First-principles data

r2SCAN+rVV10 run on a single Pd adatom on monolayer 1T-ZrS2 finished: nearest-neighbour distance to S at the saddle point for the most facile hop = 2.29 Å, saddle-point height over the outermost atom of the clean surface, lowest-energy hopping path = 1.07 Å, Bader charge at the saddle point of the lowest-barrier hop = 0.10 e, magnitude of the Hirshfeld atomic spin population N↑ − N↓ of the adatom at the easiest hop's saddle point = 0.00 Bohr magnetons